First-principles data

Crystal	System	Theory	Ground-state partial charge on Ru from Bader analysis [e]	net Bader charge of the core-ionized ruthenium atom, core-hole charge included [e]
RuAl(110) (clean surface)	surface Ru atom (bonded to 6 Al and 4 Ru, and to Si of the adsorbate; 0.1 Å above the adsorbate-free surface's top heavy atom; one of 2 alike) beside intact adsorbed SiF2, surface coverage 1.00 nm⁻²	r²SCAN on r²SCAN+rVV10 geometries	-1.89	-1.74